Calculated properties

Ta3Re2C3 (I4/mmm, no. 139) was studied in r²SCAN, where its crystal density equals 16.35 g/cc, its decomposition energy (negative if stable) equals -53 meV per atom, its atomization energy per atom equals 8.29 eV atom⁻¹ and its DOS at the Fermi level equals 0.23 per eV per atom.